{"formula": "β-Ga2O3", "sg": "C2/m", "case": "C on O's site, on the O site with 3 Ga neighbours at a mean 1.87 Å, net spin 1 μB at charge +1 and 0 μB at charge 0", "xc": "hybrid DFT (HSE06)", "remark": "one charge is never the lowest (negative U); such values missed their lab check", "relaxation energy (charge +1, from the geometry of charge 0) [eV]": 1.24, "Huang Rhys factor (charge +1, from the geometry of charge 0)": 29, "effective phonon energy (charge +1, along the +1/0 configuration coordinate) [meV]": 37, "relaxation energy (charge 0, from the geometry of charge +1) [eV]": 1.48, "Huang Rhys factor (charge 0, from the geometry of charge +1)": 31, "effective phonon energy (charge 0, along the +1/0 configuration coordinate) [meV]": 44}
{"formula": "c-Si", "case": "Mo(i), spin magnetic moments of 1 and 0 μB in charge states +1 and 0, respectively", "xc": "hybrid DFT (HSE06)", "remark": "such values missed their lab check", "relaxation energy (charge +1, from the geometry of charge 0) [eV]": 0.08, "Huang Rhys factor (charge +1, from the geometry of charge 0)": 3.3, "effective phonon energy (charge +1, along the +1/0 configuration coordinate) [meV]": 25, "relaxation energy (charge 0, from the geometry of charge +1) [eV]": 0.08, "Huang Rhys factor (charge 0, from the geometry of charge +1)": 3.1, "effective phonon energy (charge 0, along the +1/0 configuration coordinate) [meV]": 27}
{"formula": "beta-Si3N4", "case": "N(i), net magnetization 0 μB (q = -1), 1 μB (q = -2), metastable geometry for q = -1", "xc": "hybrid DFT (HSE06)", "remark": "one charge is never the lowest (negative U); from an extrapolated curve; such values missed their lab check", "relaxation energy (charge -2, from the geometry of charge -1) [eV]": 3.42, "Huang Rhys factor (charge -2, from the geometry of charge -1)": 46}
{"formula": "wurtzite GaN", "case": "Si(N), spin magnetic moments of 2 and 1 μB in charge states +1 and 0, respectively", "xc": "HISS", "remark": "one charge is never the lowest (negative U); the same atoms are lower as another defect; such values missed their lab check", "relaxation energy (charge +1, from the geometry of charge 0) [eV]": 0.57, "Huang Rhys factor (charge +1, from the geometry of charge 0)": 13, "effective phonon energy (charge +1, along the +1/0 configuration coordinate) [meV]": 37, "relaxation energy (charge 0, from the geometry of charge +1) [eV]": 0.63, "Huang Rhys factor (charge 0, from the geometry of charge +1)": 13, "effective phonon energy (charge 0, along the +1/0 configuration coordinate) [meV]": 41}
{"formula": "hafnon (HfSiO4)", "case": "P(Si), spin magnetic moments of 1 and 0 μB in charge states -2 and -3, respectively", "xc": "DD-r2SCAN", "remark": "one charge is never the lowest (negative U); it has rearranged away from the named sites; such values missed their lab check", "relaxation energy (charge -2, from the geometry of charge -3) [eV]": 2.26, "relaxation energy (charge -3, from the geometry of charge -2) [eV]": 2.19}
{"formula": "monoclinic HfO2", "sg": "P21/c, no. 14", "case": "V(O)-Zr(Hf) pair, O site surrounded by 4 Hf atoms averaging 2.20 Å away, m_tot(q = 0) = 0 μB, m_tot(q = -1) = 1 μB", "xc": "HISS", "remark": "such values missed their lab check", "relaxation energy (charge 0, from the geometry of charge -1) [eV]": 0.88, "Huang Rhys factor (charge 0, from the geometry of charge -1)": 20, "effective phonon energy (charge 0, along the 0/-1 configuration coordinate) [meV]": 35, "relaxation energy (charge -1, from the geometry of charge 0) [eV]": 0.81, "Huang Rhys factor (charge -1, from the geometry of charge 0)": 19, "effective phonon energy (charge -1, along the 0/-1 configuration coordinate) [meV]": 35}
{"formula": "hexagonal La2O3", "case": "Mn(La), spin magnetic moments of 2 and 1 μB in charge states +4 and +3, respectively", "xc": "hybrid DFT (HSE06)", "remark": "the spin is unsure; may be a broken-symmetry spin state; such values missed their lab check", "relaxation energy (charge +4, from the geometry of charge +3) [eV]": 0.94, "Huang Rhys factor (charge +4, from the geometry of charge +3)": 40, "effective phonon energy (charge +4, along the +4/+3 configuration coordinate) [meV]": 18, "relaxation energy (charge +3, from the geometry of charge +4) [eV]": 1.18, "Huang Rhys factor (charge +3, from the geometry of charge +4)": 48, "effective phonon energy (charge +3, along the +4/+3 configuration coordinate) [meV]": 20}
{"formula": "α-quartz SiO2", "case": "K(i), net magnetization 1 μB (q = 0), 0 μB (q = -1), metastable geometry for q = -1", "xc": "DFT (r2SCAN)", "remark": "one charge is never the lowest (negative U); such values missed their lab check", "relaxation energy (charge 0, from the geometry of charge -1) [eV]": 1.80, "Huang Rhys factor (charge 0, from the geometry of charge -1)": 53, "effective phonon energy (charge 0, along the 0/-1 configuration coordinate) [meV]": 29, "effective phonon energy (charge -1, along the 0/-1 configuration coordinate) [meV]": 27, "emission width at 0 K (hole capture at charge -1) [eV]": 0.68}
{"formula": "4H-SiC", "sg": "P63mc, no. 186", "case": "S(C), at a hexagonal (h) C lattice site, total spin moment 0 μB in the +2 charge state and 1 μB in the +1 charge state", "xc": "HISS", "remark": "from an extrapolated curve; such values missed their lab check", "relaxation energy (charge +1, from the geometry of charge +2) [eV]": 0.54, "Huang Rhys factor (charge +1, from the geometry of charge +2)": 10}
{"formula": "diamond-cubic Ge", "sg": "Fd-3m", "case": "Rh on Ge's site, net spin 1 μB at charge 0 and 0 μB at charge -1", "xc": "hybrid DFT (HSE06)", "remark": "such values missed their lab check", "relaxation energy (charge 0, from the geometry of charge -1) [eV]": 0.18, "Huang Rhys factor (charge 0, from the geometry of charge -1)": 17, "effective phonon energy (charge 0, along the 0/-1 configuration coordinate) [meV]": 11, "relaxation energy (charge -1, from the geometry of charge 0) [eV]": 0.19, "Huang Rhys factor (charge -1, from the geometry of charge 0)": 17, "effective phonon energy (charge -1, along the 0/-1 configuration coordinate) [meV]": 11}
{"formula": "cubic InP", "sg": "F-43m, no. 216", "case": "Fe(In), spin magnetic moments of 5 and 4 μB in charge states 0 and -1, respectively", "xc": "DFT (r2SCAN)", "remark": "this level is far from its measurements; such values missed their lab check", "relaxation energy (charge 0, from the geometry of charge -1) [eV]": 0.09, "Huang Rhys factor (charge 0, from the geometry of charge -1)": 4.0, "effective phonon energy (charge 0, along the 0/-1 configuration coordinate) [meV]": 18, "relaxation energy (charge -1, from the geometry of charge 0) [eV]": 0.09, "Huang Rhys factor (charge -1, from the geometry of charge 0)": 4.1, "effective phonon energy (charge -1, along the 0/-1 configuration coordinate) [meV]": 19}
{"formula": "corundum (Al2O3)", "case": "C(i), net magnetization 0 μB (q = +2), 1 μB (q = +1), metastable geometry for q = +2", "xc": "DD-r2SCAN", "remark": "the same atoms are lower as another defect; one charge is never the lowest (negative U); from an extrapolated curve; such values missed their lab check", "relaxation energy (charge +1, from the geometry of charge +2) [eV]": 5.56, "Huang Rhys factor (charge +1, from the geometry of charge +2)": 92}
{"formula": "monoclinic ZrO2", "sg": "P21/c", "case": "Hg on Zr's site, net spin 0 μB at charge +2 and 1 μB at charge +1", "xc": "hybrid DFT (HSE06)", "remark": "such values missed their lab check", "relaxation energy (charge +2, from the geometry of charge +1) [eV]": 0.95, "Huang Rhys factor (charge +2, from the geometry of charge +1)": 26, "effective phonon energy (charge +2, along the +2/+1 configuration coordinate) [meV]": 30, "relaxation energy (charge +1, from the geometry of charge +2) [eV]": 1.14, "Huang Rhys factor (charge +1, from the geometry of charge +2)": 35, "effective phonon energy (charge +1, along the +2/+1 configuration coordinate) [meV]": 27}
{"formula": "ZnGaInO4", "sg": "P2/m, no. 10", "case": "H(i)-V(O) pair, ordered-cation cell, O site, neighbours 1 Ga + 3 In, d_avg = 2.15 Å, M = 0 μB (q = +3), M = 1 μB (q = +2), metastable at q = +2", "xc": "HISS", "remark": "one charge is never the lowest (negative U); the pair isn't bound at some charges; an unsure charge correction; such values missed their lab check", "relaxation energy (charge +3, from the geometry of charge +2) [eV]": 1.10, "Huang Rhys factor (charge +3, from the geometry of charge +2)": 42, "effective phonon energy (charge +3, along the +3/+2 configuration coordinate) [meV]": 22, "effective phonon energy (charge +2, along the +3/+2 configuration coordinate) [meV]": 20, "emission width at 0 K (hole capture at charge +2) [eV]": 0.46}
{"formula": "wurtzite AlN", "sg": "P63mc", "case": "N on Al's site, net spin 1 μB at charge +3 and 0 μB at charge +2, in a metastable form at charge +2", "xc": "HISS", "remark": "such values missed their lab check", "relaxation energy (charge +3, from the geometry of charge +2) [eV]": 0.94, "Huang Rhys factor (charge +3, from the geometry of charge +2)": 14, "effective phonon energy (charge +3, along the +3/+2 configuration coordinate) [meV]": 59, "relaxation energy (charge +2, from the geometry of charge +3) [eV]": 0.96, "Huang Rhys factor (charge +2, from the geometry of charge +3)": 14, "effective phonon energy (charge +2, along the +3/+2 configuration coordinate) [meV]": 62}
{"formula": "zinc-blende SiGe", "case": "H(i), alloy with ordered site occupancy, spin-only moment 0 μ_B at charge state +1, 1 μ_B at charge state 0, higher-energy metastable configuration at charge state 0", "xc": "HISS", "remark": "one charge is never the lowest (negative U); such values missed their lab check", "relaxation energy (charge +1, from the geometry of charge 0) [eV]": 0.12, "Huang Rhys factor (charge +1, from the geometry of charge 0)": 5.1, "effective phonon energy (charge +1, along the +1/0 configuration coordinate) [meV]": 24, "relaxation energy (charge 0, from the geometry of charge +1) [eV]": 0.08, "Huang Rhys factor (charge 0, from the geometry of charge +1)": 4.6, "effective phonon energy (charge 0, along the +1/0 configuration coordinate) [meV]": 17}